With r2SCAN with HSE06 band edges, we obtain for Mg on Ca's site in CaMg2As2 in P-3m1 (in the growth that favours it most) a formation energy with the Fermi level at midgap of 0.35 eV. Calculations on Al on Ga's site next to Mg on Ga's site in beta-Ga2O3 in C2/m with PBE0 yield a (0/+1) thermodynamic transition level above the valence band edge of 0.89 eV and a (−1/0) thermodynamic transition level above the valence band edge of 1.21 eV.